Calculated properties

[PET-MAD-S 1.6 (machine-learned potential)] tetragonal Al₇P₂As₂Sb₃ (I4̄m2, #119): lowest optical phonon frequency at Γ (imaginary shown as negative) = 48.97 cm-1, mean phonon thermal conductivity κph at a temperature of 300 K = 26.36 W/m·K, lattice thermal conductivity perpendicular to the c axis at 300 K = 32.44 W/m·K, orientation-averaged phonon thermal conductivity at 300 K for isotopically pure material = 26.69 W/m·K